Task: estimate the DFT (r2SCAN) result for interstitial oxygen (O_i) diffusion in tungsten carbide (P-6m2, hexagonal) (remark: not checked against measurements; a lower path may have been missed).
Answer: migration barrier for 3D diffusion without ZPE correction 2.89 eV and activation barrier for 3D migration including zero-point vibrational energy 2.84 eV

Q: What does PBEsol on rescaled r2SCAN geometries give for interstitial oxygen (O_i) diffusion in titanium disilicide (Cmcm, orthorhombic) (remark: not checked against measurements; reaching this path from the most stable site may cost more)?
A: The migration barrier for 3D diffusion without ZPE correction is 1.03 eV and the 3D diffusion barrier with r2SCAN zero-point correction is 1.02 eV.

Q: What does DFT (r2SCAN) give for interstitial carbon (C_i) diffusion in niobium (Im-3m, cubic) (remark: this method missed its lab check on diffusivities)?
A: The migration barrier for 3D diffusion without ZPE correction is 1.38 eV and the activation barrier for 3D migration including zero-point vibrational energy is 1.34 eV.

Task: estimate the PBEsol on rescaled r2SCAN geometries result for interstitial phosphorus (P_i) diffusion in ruthenium (P6_3/mmc, hexagonal) (remark: not checked against measurements; the small cell strains the interstitial, raising its energy; the small cell strains the saddle, raising its energy).
Answer: migration barrier for 3D diffusion without ZPE correction 1.10 eV and 3D diffusion barrier with r2SCAN zero-point correction 1.08 eV

Task: estimate the r2SCAN+rVV10 on rescaled r2SCAN geometries result for interstitial hydrogen (H_i) diffusion in platinum dialuminide (Fm-3m, cubic) (remark: not checked against measurements; the saddle has a very soft mode, so its vibrations are rough).
Answer: 3D diffusion barrier with r2SCAN zero-point correction 0.21 eV

Q: What does RPBE on rescaled r2SCAN geometries give for interstitial argon (Ar_i) diffusion in ruthenium aluminide (Pm-3m, cubic) (remark: not checked against measurements; the small cell strains the interstitial, raising its energy; the small cell strains the saddle, raising its energy; the barrier differs much at the rougher settings that chose the path)?
A: The migration barrier for 3D diffusion without ZPE correction is 0.20 eV and the 3D diffusion barrier with r2SCAN zero-point correction is 0.19 eV.

Q: What does r2SCAN+rVV10 on rescaled r2SCAN geometries give for interstitial hydrogen (H_i) diffusion in Mo3Al (Pm-3n, cubic) (remark: not checked against measurements)?
A: The migration barrier for 3D diffusion without ZPE correction is 0.33 eV and the 3D diffusion barrier with r2SCAN zero-point correction is 0.32 eV.

Q: What does RPBE give for interstitial boron (B_i) diffusion in cobalt (Fm-3m, cubic) (FM) (remark: this method missed its lab check on diffusivities)?
A: The migration barrier for 3D diffusion without ZPE correction is 1.38 eV and the activation barrier for 3D migration including zero-point vibrational energy is 1.35 eV.